Task: estimate the optB88-vdW result for a tantalum-on-niobium substitution in IrNb₃ [#223] (site fraction 1/24) (remark: doubtful: it includes the strain energy of another functional's geometry).
Answer: ΔE_sub -0.10 eV

Task: estimate the PBEsol result for an iridium-on-platinum substitution in PtRhSi [#216] (site fraction 1/8).
Answer: ΔE_sub 0.59 eV

Task: estimate the LDA result for a nitrogen-on-germanium substitution (site 1 of 2) in ordered Ge₀.₃₇₅Si₀.₆₂₅ [#121] (site fraction 1/12) (remark: doubtful: it includes the strain energy of another functional's geometry).
Answer: ΔE_sub 0.82 eV

Q: What does optB88-vdW give for an indium-on-molybdenum substitution (site 1 of 2) in γ'-molybdenum monocarbide (site fraction 1/16) (remark: doubtful: it includes the strain energy of another functional's geometry)?
A: The ΔE_sub is 5.50 eV.